DFT results

Compound; Space group; System; Theory; Result
CuInGeO4; Cc; Sn substituting for Ge, 1 in 4; DFT-LDA; calculated gap between filled and empty levels 0.174 eV
TiIrCoGe; I-4m2; -; DFT-LDA; calculated gap between filled and empty levels 0.000 eV
SC16 gallium monoarsenide; -; carbon atom occupying an arsenic lattice site, 6.25% C-doped; revTPSS; calculated gap between filled and empty levels 0.000 eV
CsB3H3; Fm-3m; neutral B vacancy, 28-atom cell; DD-r2SCANH; "calculated gap between filled and empty levels 3.263 eV; net spin moment of the cell 1 μB; largest spin moment on one atom 0.135 μB"